Simulation summary

Compound & System & Functional & Remark & C_Q (e²qQ/h) of ¹⁷O [MHz] \\
\hline
amorphous InGaZnO4 (cooled at 270 K/ps) & O atom (bonded to 2 In and 1 Zn at 1.92 to 2.14 Å), defect-free, quenched sample 1 & HSE06 on r2SCAN geometries & such values missed their lab check; a learned potential made the glass & 5.33 \\